Simulation summary

* TlAu3K2 (space group P63/mmc): r2SCAN meta-GGA calculated bandgap energy 0.00 eV
* TiCu3LiS4 (space group P-43m): HSE06 hybrid DFT calculated minimum direct band gap 3.04 eV